| Formula | Symmetry | Case | Method | Result |
|---|---|---|---|---|
| Cd2HgS3 | P3m1, trigonal | neutral missing Cd atom (site 2 of 2), 24-atom cell, from the pure elements | PET-OMat-S (machine-learned potential) | formation energy 3.79 eV |
| Cu3Au-type Pt3In | - | Ta incorporated on the In sublattice, 1 in 8 | AM05 | density of states within about 0.4 eV of the Fermi level 0.620 states/eV per atom |
| In6NPSb4 | Pmm2, orthorhombic | Ge incorporated on the Sb sublattice (site 1 of 2), 1 in 8 | r2SCAN meta-GGA | density of states within about 0.4 eV of the Fermi level 0.172 states/eV per atom |
| Pd4AuZn5 | P4/mmm, tetragonal | (110) facet, 4.1 Å film | r2SCAN meta-GGA | surface energy 1.36 J/m² |